Simulation summary

At the transition-state theory on optB88-vdW//r2SCAN+rVV10 level, MoCl5 adsorbed on a full inhibitor layer of 3-hexyne (bound by hexyne → C6H9* + ½ H2; 2.7 per nm²) on bare copper(111) (1.48 nm² of surface per supercell) (remark: not checked against measurements; with estimated vibrations) shows an Arrhenius activation energy of molecular desorption at 400 °C of 1.74 eV, a log10 of the first-order rate constant for molecular desorption in s⁻¹ at 250 °C of 0.9, a log10 of the first-order rate constant for molecular desorption in s⁻¹ at 400 °C of 4.7 and a log10 of the first-order rate constant for molecular desorption in s⁻¹ at 550 °C of 7.0.
At the transition-state theory on ωB97M-V//r2SCAN+rVV10 level, dichlorobis(cyclopentadienyl)hafnium adsorbed on methylated amorphous SiO2 (a model of SiOCH), with 2.8 Si-CH3 and 1.4 OH per nm² (1.45 nm² cell) (remark: not checked against measurements; one patch of a glass that a learned potential made; the slab may have a lower form) shows an Arrhenius activation energy of molecular desorption at 250 °C of 0.86 eV, a log10 of the first-order rate constant for molecular desorption in s⁻¹ at 150 °C of 8.0, a log10 of the first-order rate constant for molecular desorption in s⁻¹ at 250 °C of 10.0, a log10 of the first-order rate constant for molecular desorption in s⁻¹ at 350 °C of 11.3 and a log10 of the first-order rate constant for molecular desorption in s⁻¹ at 450 °C of 12.2.
At the transition-state theory on ωB97M-V//r2SCAN+rVV10 level, bis(cyclopentadienyl)dihydridomolybdenum adsorbed on a full inhibitor layer of bis(dimethylamino)dimethylsilane (bound by SiMe2(NMe2)2 + H* → SiC4H12N* + C2H7N; 1.8 per nm²) on amorphous Al2O3 with 7.2 OH per nm² (1.11 nm² cell) (remark: not checked against measurements; one patch of a glass that a learned potential made; the slab has a lower form; with estimated vibrations) shows an Arrhenius activation energy of molecular desorption at 250 °C of 0.58 eV, a log10 of the first-order rate constant for molecular desorption in s⁻¹ at 150 °C of 10.2, a log10 of the first-order rate constant for molecular desorption in s⁻¹ at 250 °C of 11.5 and a log10 of the first-order rate constant for molecular desorption in s⁻¹ at 350 °C of 12.4.
At the transition-state theory on rev-vdW-DF2//r2SCAN+rVV10 level, dicarbonyl(methylcyclopentadienyl)(nitrosyl)molybdenum adsorbed on a full inhibitor layer of aniline (bound by aniline → C6H6N* + ½ H2; 2.0 per nm²), less one molecule per cell, on bare tungsten(110) (1.48 nm² of surface per supercell) (remark: not checked against measurements; the adsorbed molecule has taken so much charge that it has all but reacted; with estimated vibrations) shows an Arrhenius activation energy of molecular desorption at 250 °C of 5.60 eV, a log10 of the first-order rate constant for molecular desorption in s⁻¹ at 150 °C of -44.6, a log10 of the first-order rate constant for molecular desorption in s⁻¹ at 250 °C of -31.8 and a log10 of the first-order rate constant for molecular desorption in s⁻¹ at 350 °C of -23.2.
According to transition-state theory on optB88-vdW//r2SCAN+rVV10, (benzene)(1,3-cyclohexadiene)ruthenium adsorbed on a full inhibitor layer of acetic acid (bound by AcOH → C2H3O2* + ½ H2; 5.6 per nm²), less one molecule per cell, on bare TiN(100) slab (1.78 nm² of surface per supercell) (remark: not checked against measurements; its electronic state is in doubt; with estimated vibrations) has an Arrhenius activation energy of molecular desorption at 250 °C of 1.12 eV, a log10 of the first-order rate constant for molecular desorption in s⁻¹ at 150 °C of 4.5, a log10 of the first-order rate constant for molecular desorption in s⁻¹ at 250 °C of 7.1 and a log10 of the first-order rate constant for molecular desorption in s⁻¹ at 350 °C of 8.8.
At the transition-state theory on ωB97M-V//r2SCAN+rVV10 level, HfI4 adsorbed on amorphous Si3N4 with 4.3 NH2 and 4.3 NH per nm² (1.16 nm² cell) (remark: not checked against measurements; includes a surface proton's move; one patch of a glass that a learned potential made; the slab has a lower form) shows an Arrhenius activation energy of molecular desorption at 250 °C of 2.41 eV, a log10 of the first-order rate constant for molecular desorption in s⁻¹ at 150 °C of -10.3, a log10 of the first-order rate constant for molecular desorption in s⁻¹ at 250 °C of -4.8, a log10 of the first-order rate constant for molecular desorption in s⁻¹ at 350 °C of -1.1 and a log10 of the first-order rate constant for molecular desorption in s⁻¹ at 450 °C of 1.6.
According to transition-state theory on r2SCAN+rVV10, tricarbonyl(1,3-cyclohexadiene)ruthenium adsorbed on a full inhibitor layer of aniline (bound by aniline → C6H6N* + ½ H2; 1.9 per nm²), less one molecule per cell, on bare Ru(0001) (1.57 nm² cell) (remark: not checked against measurements; with estimated vibrations) has an Arrhenius activation energy of molecular desorption at 250 °C of 4.52 eV, a log10 A (s⁻¹), molecular desorption, 250 °C of 20.9, a log10 of the first-order rate constant for molecular desorption in s⁻¹ at 150 °C of -32.9, a log10 of the first-order rate constant for molecular desorption in s⁻¹ at 250 °C of -22.6 and a log10 of the first-order rate constant for molecular desorption in s⁻¹ at 350 °C of -15.7.
According to transition-state theory on r2SCAN+rVV10, bis(cyclopentadienyl)dimethylhafnium adsorbed on a full inhibitor layer of (dimethylamino)trimethylsilane (bound by SiMe3(NMe2) + H* → SiC3H9* + C2H7N; 2.5 per nm²), less one molecule per cell, on amorphous HfO2 with 6.7 OH per nm² (1.19 nm² cell) (remark: not checked against measurements; one patch of a glass that a learned potential made; with estimated vibrations) has an Arrhenius activation energy of molecular desorption at 250 °C of 0.94 eV, a log10 A (s⁻¹), molecular desorption, 250 °C of 17.8, a log10 of the first-order rate constant for molecular desorption in s⁻¹ at 150 °C of 6.6, a log10 of the first-order rate constant for molecular desorption in s⁻¹ at 250 °C of 8.8 and a log10 of the first-order rate constant for molecular desorption in s⁻¹ at 350 °C of 10.2.